DFT results

orthorhombic ordered Mg₀.₂₅Cd₀.₇₅Se₀.₅Te₀.₅ (space group No. 35) was studied in DFT-HSE06, where its calculated band gap equals 1.74 eV. Within DFT-PBEsol, triclinic Tl₂SiSe₃ (space group No. 2) is found to have a calculated band gap of 1.28 eV. In experiments on Tl2SiSe3 (phase not stated), the band gap is 2.1 eV. Within GFN1-xTB (tight binding), trigonal ordered W₀.₂₅Mo₀.₇₅S₀.₂₅Se₁.₇₅ (space group No. 156) (remark: doubtful: it relaxed to a cell whose proportions differ from the given one's by over 8%) is found to have a calculated band gap of 0.60 eV. tetragonal BaPtZn₂Ga (space group No. 107) was studied in DFT-HSE06, where its calculated band gap equals 0.00 eV. Within DFT-HSE06, monoclinic ordered Mg₀.₅Cd₀.₅S (space group No. 12) is found to have a calculated band gap of 2.29 eV. AgCu2SbTe4 (space group I-42m) (at 6 GPa) was studied in DFT-r2SCAN, where its calculated band gap equals 0.00 eV. Within HSEsol+SOC, rhombohedral Na₂PbHgCl₆ (space group No. 146) (under uniaxial strain of +1.5% in the [11̄00] direction, other dimensions fixed) is found to have a calculated band gap of 3.11 eV. tetragonal Ba₃Ti₂S₆ (space group No. 139) ((001)-plane biaxial strain: +1%, cell clamped out of plane) was studied in DFT-r2SCAN, where its calculated band gap equals 0.00 eV. tetragonal Rb₂VF₄ (space group No. 139) (under biaxial strain of -1% in the (001) plane) was studied in DFT-HSE06, where its calculated band gap equals 3.21 eV. Within optB86b-vdW, hexagonal MoS₂ (space group No. 186) is found to have a calculated band gap of 0.00 eV. Within DFT-HSE06, tetragonal Pb₅Sb₂OTe (space group No. 123) is found to have a calculated band gap of 0.00 eV. FeNi3S4 (space group P-43m) was studied in optB88-vdW, where its calculated band gap equals 0.00 eV. Within r2SCAN+D3(BJ), tetragonal NaH₂N (space group No. 113) ((001)-plane biaxial strain: -1.5%, cell clamped out of plane) is found to have a calculated band gap of 3.36 eV. CdY2Ag (space group P4/mmm) (-1.2% biaxial strain in the (001) plane) was studied in mBEEF, where its calculated band gap equals 0.00 eV. Within HSE06@PBE, hexagonal LiBaSb (space group No. 187) (in the unit cell of LiBaAs) is found to have a calculated band gap of 0.97 eV. orthorhombic In₂AlBAs₄ (space group No. 38) (P = 4 GPa) was studied in WC, where its calculated band gap equals 0.00 eV.